{"formula": "clean amorphous InGaZnO4 surface", "case": "surface Zn atom (bonded to 2 O, and to Ru of the adsorbate; 0.9 Å below the adsorbate-free surface's top heavy atom) beside intact adsorbed Ru(EtCp)2, at a coverage of 0.86/nm²", "xc": "r2SCAN ΔSCF on r2SCAN+rVV10 geometries", "remark": "its lab check passed, but had no case like this; one small patch, and a learned potential made the glass; a bond of the surface opens", "Zn 2p3/2 chemical shift referenced to the substrate's own Zn 2p3/2 line [eV]": 0.44, "Zn 2p3/2 core-level shift excluding final-state screening, relative to the same line of the substrate [eV]": 0.81, "relaxation contribution to the Zn 2p3/2 chemical shift with respect to the substrate peak [eV]": -0.37}